First-principles data

Q: What does HSE give for BSCl (P21/c)?
A: The calculated min. direct gap is 5.05 eV.

Task: estimate the HSE result for BaZnAlI7 (P1).
Answer: calculated min. direct gap 4.00 eV and calculated Eg (with SOC) 3.81 eV

Q: What does HSE give for Tl2TeO3 (P21/c)?
A: The calculated min. direct gap is 2.68 eV and the calculated Eg (with SOC) is 2.54 eV.

Task: estimate the HSE06+D3 result for calcium hydride iodide (CaHI) (P4/nmm).
Answer: calculated min. direct gap 4.26 eV, mass density 4.21 g/cc and energy relative to competing phases -43 meV per atom
In experiments on it, the density is 3.65 g/cm³ (PbClF type, 298 K).

Q: What does HSE give for lithium zinc phosphide (LiZnP) (P4/nmm)?
A: The calculated min. direct gap is 2.06 eV.

Q: What does HSE give for K2PoF6 (P-31m)?
A: The calculated min. direct gap is 6.37 eV.

Q: What does HSE give for AuSH (Aem2)?
A: The calculated min. direct gap is 2.72 eV.

Task: estimate the HSE result for copper gallium chloride (CuGaCl4) (P-42c).
Answer: calculated min. direct gap 3.68 eV

Q: What does r²SCAN give for potassium niobium molybdenum oxide (KNbMoO6) (Cc)?
A: The calculated min. direct gap is 3.25 eV.

Q: What does HSE give for cesium metagermanate (Cs2GeO3) (Cmcm)?
A: The calculated min. direct gap is 4.82 eV.

Q: What does HSE give for lithium calcium copper phosphide (LiCa2CuP2) (Pnma)?
A: The calculated min. direct gap is 1.37 eV.

Task: estimate the HSE result for silver aluminum iodide (AgAlI4) (I41/a).
Answer: calculated min. direct gap 3.79 eV